Q: What does r²SCAN ΔSCF on r²SCAN+rVV10 geometries give for a C atom (in C5HF6O2; bonded to 3 F and C; one of 2 alike) of reacted hexafluoroacetylacetone (enol) (split into C5HF6O2 (on Ga) and H (on O)) on amorphous InGaZnO₄ with 6.9 OH groups/nm² (coverage 0.86 per nm²) (remark: not checked against measurements; one small patch, and a learned potential made the glass; the surface is metastable, as it has a lower form; other products may be lower)?
A: The initial-state part of the C 1s shift (relative to C bonded to 3 F and C in gaseous Hhfac, a mean over 2 such atoms) is -0.41 eV.

Q: What does PBEsol ΔSCF on HSE06 geometries give for a C atom (bonded to 1 C at 1.56 Å and 3 Si at 1.90 to 1.95 Å; bonded to the added C; 1.1 Å into the 4H-SiC from the interface) at interstitial C (charge -1; spin moment 1 μB; 0.9 Å into the 4H-SiC from the interface) in a stack of SiO₂ on (11̄00)-oriented SiC (4H polytype) (remark: atoms' shifts narrowly missed their lab check; one small model of the interface; includes a wider rearrangement of the stack; atoms move off their sites)?
A: The initial-state part of the C 1s shift (relative to the mean line inside the 4H-SiC without the defect) is 0.26 eV and the final-state (screening) part of the C 1s shift (relative to the mean line inside the 4H-SiC without the defect) is 0.03 eV.

Task: estimate the r²SCAN ΔSCF on r²SCAN+rVV10 geometries result for a C atom (in C2H6N; bonded to 3 H and N, and to La of the surface; C-N 1.47 Å, C-surface La 3.06 Å) of the adsorbed product of the step Hf(NMe2)4 → Hf(NMe2)3* + NMe2* on bare hexagonal La2O3(0001) (coverage 0.83 per nm²) (remark: not checked against measurements; the product may have lower forms).
Answer: initial-state part of the C 1s shift (relative to C bonded to 3 H and N in gaseous Hf(NMe2)4, a mean over 8 such atoms) 0.20 eV

Q: What does r²SCAN ΔSCF on r²SCAN+rVV10 geometries give for a C atom (in C8H22N2Si; bonded to N and 3 C; C-N 1.48 Å, C-C 1.53 Å) of reacted SiH2(NHtBu)2 (turned into C8H23N2Si (with H from the slab, on Ru)) on H-covered Ru(0001) (θ = 1 ML, fcc sites) (coverage 0.63 per nm²) (remark: not checked against measurements; other products may be lower)?
A: The initial-state part of the C 1s shift (relative to C bonded to N and 3 C in gaseous SiH2(NHtBu)2, after adding the adsorbate-free surface's work function) is 1.65 eV.